Simulation summary

1. amorphous form of InGaZnO4, Ga atom (neighbours O at 1.84, 1.87 and 1.89 Å; H at 1.60 Å; nearest metal Zn at 2.72 Å; 1.6 Å from the defect) at interstitial H (charge -1; as H on metal; nearest metals Ga at 1.6 Å, Zn at 1.8 Å, Zn at 2.9 Å, Ga at 3.1 Å and Zn at 3.5 Å): HSE06 ΔSCF on r2SCAN geometries (remark: not checked against measurements; a learned potential made the glass; usually not the lowest form at this charge; includes a lasting rearrangement of the glass; without the cell's charged background, about 0.2 eV higher per unit of positive charge) core-level Ga 2p binding-energy shift (relative to its element's mean in the defect-free film) 0.11 eV
2. amorphous Si3N4, surface groups: 4.3 NH2/nm² + 4.3 NH/nm², reaction N-H* + SiMe3(NHSiMe3) → N-SiMe3* + SiMe3(NH2) (SiMe3(NHSiMe3) = hexamethyldisilazane), surface cell area 1.16 nm², p = 10 Pa: transition-state theory on ωB97M-V//r2SCAN+rVV10 (remark: not checked against measurements; its edge-sharing tetrahedra may be unusually reactive; one patch of a glass that a learned potential made; the slab has a lower form) Arrhenius activation energy of desorption of the gaseous product (250 °C) 0.74 eV, log10 of the rate constant of desorption of the gaseous product in s⁻¹ (250 °C) 11.2
3. uncovered (111) face of aluminum, C atom (in C5MoO5; bonded to O and Mo; one of 5 alike) of the adsorbed product of the step Mo(CO)6 → Mo(CO)5* + CO*, surface coverage 0.91 nm⁻²: PBEsol ΔSCF on r2SCAN+rVV10 geometries (remark: not checked against measurements; the product may have lower forms) core-level C 1s binding-energy shift (relative to C bonded to O and Mo in gaseous hexacarbonylmolybdenum, after adding the adsorbate-free surface's work function) -3.01 eV
4. neutral Si atom interacting with a neutral Sn atom in vacuum, unrestricted formalism, lowest electronic state obtained: scalar-relativistic LDA (remark: the basis may hold a barely bound electron too tightly; unlike r2SCAN's) net number of unpaired spins (0.45 Å apart) 0.00
5. reaction Ti(NH3)CpCl3* → Ti(NH2)CpCl3* + H* on N/Ti-terminated TiN(100): harmonic transition-state theory on rev-vdW-DF2 (remark: this method missed its lab check on barriers) log10 of the forward rate constant in s⁻¹ (200 °C) 8.0, log10 of the forward rate constant in s⁻¹ (300 °C) 8.7, log10 of the forward rate constant in s⁻¹ (400 °C) 9.2, log10 of the backward rate constant in s⁻¹ (300 °C, per site at unit coverages) 4.6
6. surface reaction Zn(C2H5)2_ads → Zn(C2H5)_ads + C2H5_ads on Mo(110) with a F precoverage of 10.7 × 10¹⁴ atoms/cm², lateral cell area: 1.12 nm²: harmonic transition-state theory on optB88-vdW//rev-vdW-DF2 (remark: the same calculation in rev-vdW-DF2 missed its lab check on clean surfaces' barriers; the layer has a lower arrangement that the search missed; the layer rearranges into a higher form than its reference, and a lower one may exist; no saddle, as the path falls straight to the products; may be too fast, as any rise to the separated fragments isn't counted) log10 of the reaction probability per collision from the gas (300 °C, if the layer doesn't block it) 0.0
7. Hf6NiSb2 (P-62m), r2SCAN structure: LAK + Boltzmann transport with a constant mean free path (remark: the same calculation in r2SCAN missed its lab check; so anisotropic that a polycrystal's value can lie far from the mean) ordinary weak-field Hall coefficient at 295 K (negative if electron-like) (field along a) -0.506 ×10⁻¹⁰ m³/C, ordinary weak-field Hall coefficient at 295 K (negative if electron-like) (field along c) 60.5 ×10⁻¹⁰ m³/C, ordinary weak-field Hall coefficient at 295 K (negative if electron-like) (averaged over directions) 19.8 ×10⁻¹⁰ m³/C
8. the reaction Ti(N(CH3)2)4* + H* → Ti(N(CH3)2)3* + HN(CH3)2* on Si-terminated TiSi(210) (axes b < c < a): harmonic transition-state theory on optB88-vdW//rev-vdW-DF2 (remark: the same calculation in rev-vdW-DF2 missed its lab check on barriers) log10 of the forward rate constant in s⁻¹ (200 °C, per site at unit coverages) 5.6, log10 of the forward rate constant in s⁻¹ (300 °C, per site at unit coverages) 6.9, log10 of the forward rate constant in s⁻¹ (400 °C, per site at unit coverages) 7.9, log10 of the backward rate constant in s⁻¹ (300 °C, per site at unit coverages) -1.7
9. NiAl (Pm-3m), Sb on Ni's site: r2SCAN + defect scattering theory (remark: not checked against measurements; may not be converged with the cell's size) residual resistivity in the dilute limit 5.36 μΩ cm per at.%
10. hexagonal YPt2Sn (P63/mmc, #194), cell and coordinates from the r²SCAN meta-GGA: r2SCAN+SOC + Boltzmann transport with a constant mean free path (remark: the same calculation in r2SCAN missed its lab check; so anisotropic that a polycrystal's value can lie far from the mean) apparent carrier density from the size of the mean Hall coefficient at 295 K 1.89 ×10²² cm⁻³, Hall mobility at 295 K per nm of mean free path 2.08 cm²/(V s)
11. HfF2⁻ + H dissociation channel of electron attachment to an isolated HfHF2 molecule: r2SCAN-D4//ωB97X-D3(BJ) (remark: not checked against measurements) thermochemical threshold energy at 0 K 2.28 eV
12. neutral P atom interacting with a neutral Cs atom in vacuum, energetically lowest electronic state obtained: scalar-relativistic r2SCAN highest occupied orbital energy (0.25 Å apart) -2.61 eV, highest occupied orbital energy (0.3 Å apart) -3.36 eV, highest occupied orbital energy (0.35 Å apart) -2.71 eV, highest occupied orbital energy (0.4 Å apart) -2.90 eV, highest occupied orbital energy (0.45 Å apart) -3.04 eV, highest occupied orbital energy (0.5 Å apart) -3.13 eV
13. In-Ga-Zn oxide (amorphous, 2:2:1 metal atomic ratio), O atom (bonded to 2 Ga and 1 Zn at 1.80 to 1.92 Å), pristine, quenched model 7: r2SCAN (remark: such values missed their lab check; a learned potential made the glass) quadrupole coupling C_Q of ¹⁷O 4.96 MHz, field-gradient asymmetry η 0.61
14. rutile TiO2, Ir on the Ti site (Ir(Ti)): DD-RSH-CAM (remark: spin-orbit coupling matters here, and is left out; less sure for a partly filled d or f shell) transition level above valence band (+3/+2) 0.68 eV, transition level below conduction band (+3/+2) 3.40 eV, transition level above valence band (+2/+1) 1.21 eV, transition level below conduction band (+2/+1) 2.86 eV, transition level above valence band (+1/0) 1.75 eV, transition level below conduction band (+1/0) 2.33 eV
15. anatase TiO2:Y,P (1 Y and 1 P at Ti sites, 8-formula-unit cell), lowest in energy of the configurations sampled, Cm structure relaxed to zero stress, undistorted anatase axes a ≤ b: PBEsol on r2SCAN+rVV10 geometries (remark: not checked against measurements; the anatase cell is partly reconstructed) mean Born effective charge of P along a 4.28 e, mean Born effective charge of P along b 5.00 e, mean Born effective charge of P along c 4.42 e, mean Born effective charge of O along a -2.85 e, mean Born effective charge of O along b -2.77 e, mean Born effective charge of O along c -2.18 e
16. the reaction SiHBr2* → SiHBr* + Br* on Si-terminated tetragonal WSi2(112): harmonic transition-state theory on rev-vdW-DF2 (remark: this method missed its lab check on barriers; the surface itself rearranges; no saddle, as the path falls straight to the products) log10 of the backward rate constant in s⁻¹ (300 °C, per site at unit coverages) 8.7